{"compound": "a regular Si-Si bond with added O near the interface of SiO2 on Si0.75Ge0.25(001) strained to Si", "system": "1.6 Å into the Si0.75Ge0.25 from interface 1", "method": "r2SCAN meta-GGA", "remark": "one site in one model; shallow levels aren't counted", "equilibrium defect charge state across the full band gap of Si0.75Ge0.25 [e]": 0.00}